compound; case; method; remark; BE(Cu 2p3/2) relative to the Fermi edge with single-line experimental calibration [eV]; XPS chemical shift of Cu 2p3/2 from the substrate component [eV]
adsorbate-free Cu (100) facet; "surface Cu atom (bonded to 8 Cu, and to N of the adsorbate; 0.3 Å above the adsorbate-free surface's top heavy atom) beside intact adsorbed HfCp(NMe2)3, adsorption density 0.99 nm⁻²"; RPBE ΔSCF on r²SCAN+rVV10 geometries; its lab check passed, but had no case like this; 932.58; -0.23